Compound, Symmetry, Case, Functional, Electron affinity χ [eV]
Pb2SeTe, I41/amd, "(101) surface, 11.2 Å film", r²SCAN, 3.56